DFT results

Calculations on polar orthorhombic (Pca21) ZrO2 with Sr on 6.25% of the cation sites and Nb on 12.5% of the cation sites (stress-free, one quasi-random Zr26Nb4Sr2O64 cell, uniform polarization reversal with the polar and spacer layers swapping roles) with LDA (remark: not checked against measurements) yield an energy barrier for polarization reversal of 30.5 meV per formula unit, an energy difference between the reversed and initial states at fixed dopant positions of 5.3 meV per formula unit and a P<sub>sp</sub> (half the switching charge along c) of 52.2 μC/cm². With harmonic transition-state theory on RPBE//rev-vdW-DF2, we obtain for SiH<sub>2</sub>Cl<sub>2</sub>* → SiH<sub>2</sub>Cl* + Cl* on Br-precovered, Si-terminated tetragonal WSi<sub>2</sub>(112) (6.4 Br/nm²) (1.24 nm² cell) (remark: the surface itself rearranges; the layer rearranges into a higher form than its reference, and a lower one may exist; the layer has a lower arrangement that the search missed) a log₁₀(k_−1/s⁻¹), reverse step, per site with θ = 1 for each reacting adsorbate, T = 300 °C of -2.7. Calculations on an O atom (bonded to 3 In and 1 Zn; 4.00 Å from the defect) at an O vacancy holding two H (charge 0; as two H on metals; the missing O was bonded to 3 In and 1 Ga; nearest metals Ga at 1.8 Å, In at 2.3 Å, In at 2.4 Å, In at 2.5 Å and In at 3.6 Å) in amorphous phase of In-Ga-Zn-O with 10:1:1 cation stoichiometry with r2SCAN (remark: such values missed their lab check; a learned potential made the glass; includes a lasting rearrangement of the glass; the sign means little, as η is near 1) yield a NQCC C_Q for ¹⁷O of -1.82 MHz and an electric field gradient asymmetry parameter of 0.95. Calculations on an O atom (bonded to 5 Zn; to 4 Zn without the defect; 3.26 Å from the defect) at an O vacancy (charge 0; the missing O was bonded to 1 Ga and 3 Zn; nearest metals Zn at 1.5 Å, Zn at 1.6 Å, Zn at 1.6 Å, Ga at 2.6 Å and Zn at 3.2 Å) in non-crystalline Ga-Zn oxide of metal composition Ga:Zn = 1:5 with r2SCAN (remark: not checked against measurements; a learned potential made the glass; with the core hole its sign may differ) yield an initial-state oxygen 1s core-electron binding energy minus its mean value in the film without defects of 0.36 eV and an O 1s binding energy shift in the initial-state approximation, relative to the same atom without the defect of -0.02 eV.